compound & space group & case & functional & remark & result \\
\hline
Y3Bi2S & P-3m1 & - & SevenNet-0 (machine-learned potential) & - & shear modulus (Hill average) 19.72 GPa; Young's modulus (Hill average) 53.58 GPa; elastic constant C11 89.74 GPa; elastic constant C12 46.84 GPa; elastic constant C13 54.58 GPa; elastic constant C33 77.28 GPa \\
ordered Sn0.25Ge0.5Si0.25Se2 & No. 3 & - & PET-OMat-S (machine-learned potential) & - & shear modulus (Hill average) 9.26 GPa; Young's modulus (Hill average) 22.68 GPa; Poisson's ratio (Hill average) 0.224; longitudinal speed of sound in a polycrystal 2.498 km/s; transverse speed of sound in a polycrystal 1.490 km/s; elastic Debye temperature 156.9 K \\
Pt6AuGa & P4/mmm & Ag substituting for Au, 1 in 4 & HSE06 & - & density of states within about 0.4 eV of the Fermi level 0.677 states/eV per atom \\
TlHfS2Cl & No. 11 & - & MS1 & doubtful: it includes the strain energy of another functional's geometry & formation energy -1.37 eV/atom \\